YCuSe2 [Pnma], (011) surface
functional: r2SCAN
surface formation energy: 0.47 J m-2

hexagonal aluminum monosulfide [P-62c, hexagonal]
functional: HSE06
computed smallest direct band-gap energy E_g,dir: 2.38 eV

rhombohedral calcium magnesium tungstate [R3, rhombohedral]
functional: r2SCAN+U
computed smallest direct band-gap energy E_g,dir: 3.94 eV

tetragonal Cs3AgSn4 [P-4m2, tetragonal]
functional: r2SCAN+rVV10
density: 4.68 g/cm³
ΔE vs. competing phases: 48 meV per atom
cohesive energy of the solid: 2.74 eV/atom

monoclinic La3Th2Ti2N8 [C2/m, monoclinic]
functional: r2SCAN
net spin moment: 0.00 Bohr magnetons per atom

orthorhombic Ta2NbCo3Si3(101) surface [Pnma, orthorhombic], no spin
functional: r2SCAN
surface formation energy: 2.98 J m-2

LiTaO2 [P63/mmc]
functional: r2SCAN
density: 9.64 g/cm³
ΔE vs. competing phases: -28 meV per atom
cohesive energy of the solid: 6.36 eV/atom

tetragonal TlLaMgTeO6 [P4/nmm, tetragonal]
functional: r2SCAN+rVV10
ΔH_f: -2.29 eV/atom

hexagonal Ir3PtSn4 [P63/mmc, hexagonal]
functional: r2SCAN
density: 13.17 g/cm³
ΔE vs. competing phases: -1 meV per atom
cohesive energy of the solid: 5.36 eV/atom
total density of states (TDOS) at E_F: 0.40 per eV per atom

rhombohedral Ba4CuZn3Si19(0001) surface [R3c, rhombohedral]
functional: r2SCAN
surface formation energy: 0.86 J m-2

orthorhombic Rb4TiSiAs4 [I222, orthorhombic]
functional: HSE06
computed smallest direct band-gap energy E_g,dir: 1.41 eV
computed E_g (with SOC): 1.36 eV

rhombohedral CdAl4As4S [R3m, rhombohedral]
functional: the study of doping limits (r2SCAN, against HSE06's band edges)
n-type doping limit below the conduction band minimum: 0.56 eV
p-type pinning level E_pin − E_VBM: 0.46 eV
higher of the two doping limits, each measured into the gap from its band edge: 0.56 eV